Calculations on Ge-site As (As_Ge) (site 5 of 5) in trigonal Ge5Si3 in #156 (1-in-20 replacement) with PBE yield a computed HOMO-LUMO gap of 0.000 eV. Calculations on Sb substituting for Ge (site 2 of 2) in InGe2BiSe5 in P3m1 (12.5% Sb) with rev-vdW-DF2 yield a computed HOMO-LUMO gap of 0.000 eV. Calculations on Ge substituting for Bi in Na3BiO4 in P2/c (1 in 4) with HSE06 yield a computed HOMO-LUMO gap of 2.266 eV, a total spin magnetic moment of the cell of 1 μB and a highest spin magnetic moment among all atomic sites of 0.425 μB. Calculations on a neutral Cu interstitial (Cu_i) in trigonal GaAl2P2As in #156 (simulation box of 24 atoms) with LDA yield a computed HOMO-LUMO gap of 0.000 eV. With PBE, we obtain for As-site Te (Te_As) in orthorhombic indium monoarsenide in #36 (+1.2% equibiaxial strain parallel to (11-20), Te doping level 12.5%) a computed HOMO-LUMO gap of 0.000 eV. With r2SCAN, we obtain for Sn-site In (In_Sn) in rhombohedral Sn2SeTe in #166 (1-in-14 replacement) a computed HOMO-LUMO gap of 0.000 eV. With WC, we obtain for a neutral C monovacancy (V_C) in trigonal Zn5C2Te in #157 ((0001) biaxial strain ε = -2% (indexed on the ordered crystal's axes), 24 atoms per cell) a computed HOMO-LUMO gap of 0.000 eV. Calculations on Al substituting for Sn in TiSn2S6 in C2/m (1 in 6) with PBEsol yield a computed HOMO-LUMO gap of 0.000 eV. Calculations on N-site C (C_N) (site 4 of 4) in rhombohedral Ge2SiN4 in #160 (12.5% C substitution) with PBEsol yield a computed HOMO-LUMO gap of 0.000 eV. Calculations on Cl substituting for Te in zinc-blende CdTe in F-43m (1 in 16) with PBEsol yield a computed HOMO-LUMO gap of 0.000 eV. Calculations on a neutral Ga interstitial (Ga_i) in monoclinic Al5GaNP2As3 in #8 (simulation box of 36 atoms) with PBEsol yield a computed HOMO-LUMO gap of 0.000 eV. With PBE+D3(BJ), we obtain for Cl substituting for Te (site 3 of 3) in Bi2TeSe in P3m1 (1 in 9) a computed HOMO-LUMO gap of 0.000 eV. Calculations on Cu substituting for Ru in marcasite-type RuSb2 in Pnnm (1 in 8) with PBEsol yield a computed HOMO-LUMO gap of 0.000 eV. With PBE+D3(BJ), we obtain for a neutral As monovacancy (V_As) (next to 3 Al and 1 In) in trigonal InGaAlAs3 in #156 (simulation box of 24 atoms) (remark: doubtful: the moment doesn't fit the electron count, so bands are partly filled on this k-mesh) a computed HOMO-LUMO gap of 0.000 eV. With PBE+D3(BJ), we obtain for Te-site As (As_Te) in hexagonal indium(II) telluride in #194 (1-in-16 replacement) (remark: doubtful: the moment doesn't fit the electron count, so bands are partly filled on this k-mesh) a computed HOMO-LUMO gap of 0.000 eV. Calculations on a neutral I vacancy in Mg2AlN2I in I-4m2 (30-atom cell) with mBJ yield a computed HOMO-LUMO gap of 1.298 eV. With PBE, we obtain for Ga-site Sn (Sn_Ga) in a sheet of nickel thiogallate (1-in-8 replacement) (remark: not the ground state) a computed HOMO-LUMO gap of 0.000 eV. With mBJ, we obtain for Si-site As (As_Si) (site 1 of 3) in tetragonal GeSi5 in #119 (1-in-25 replacement) a computed HOMO-LUMO gap of 0.000 eV. With PBE, we obtain for In-site Pb (Pb_In) (site 1 of 4) in rhombohedral In4Ga3PAs6 in #160 (25% Pb substitution) a computed HOMO-LUMO gap of 0.000 eV. With PBEsol, we obtain for Ti substituting for Ga (site 3 of 3) in GaAlAs2 in P3m1 (1 in 9) a computed HOMO-LUMO gap of 0.000 eV. Calculations on Fe substituting for Ga (next to 4 P) in Ga3P2As in P3m1 (1 in 12) with PBE (remark: doubtful: the moment doesn't fit the electron count, so bands are partly filled on this k-mesh) yield a computed HOMO-LUMO gap of 0.000 eV. With LDA, we obtain for Sb-site As (As_Sb) in indium monoantimonide (1-in-16 replacement) a computed HOMO-LUMO gap of 0.000 eV. With PBEsol, we obtain for Te-site Sb (Sb_Te) (site 3 of 3) in monoclinic Mg2Zn2SeTe3 in #6 (+2% biaxial strain in the (001) plane ({0001} of the parent hexagonal lattice), 1 in 12 substituted) a computed HOMO-LUMO gap of 0.000 eV. Calculations on monoclinic Sb4Se3Te3 in #6 with PBE+D3 yield a computed HOMO-LUMO gap of 0.188 eV.